First-principles data

C$_8$H$_4$BrN$_2$OTl [P2$_1$/c]; r2SCAN+rVV10; Br 4p electron count per atom (filled states) 5.0; Br 4p-band center vs. VBM (occupied states) -2.74 eV
SrAu2In2 [I4/mmm]; r2SCAN meta-GGA; Au 5d electron count per atom (filled states) 9.7; centre of gravity of the occupied Au 5d states with respect to the Fermi energy -4.77 eV; In 5s electron count per atom (filled states) 1.3; centre of gravity of the occupied In 5s states with respect to the Fermi energy -5.53 eV; In 5p electron count per atom (filled states) 2.3; centre of gravity of the occupied In 5p states with respect to the Fermi energy -3.16 eV
Y$_3$Te$_2$S [C2/m]; r2SCAN+rVV10; Y 4d electron count per atom (filled states) 2.2; Te 5s electron count per atom (filled states) 1.6; centre of gravity of the occupied Te 5s states with respect to the Fermi energy -12.69 eV; Te 5p electron count per atom (filled states) 4.5; centre of gravity of the occupied Te 5p states with respect to the Fermi energy -4.31 eV; S 3p electron count per atom (filled states) 4.5
Ca2NiC2 [C2/c]; r2SCAN meta-GGA; Ni 3d electron count per atom (filled states) 8.9; centre of gravity of the occupied Ni 3d states with respect to the Fermi energy -2.56 eV; C 2p electron count per atom (filled states) 3.6; centre of gravity of the occupied C 2p states with respect to the Fermi energy -5.42 eV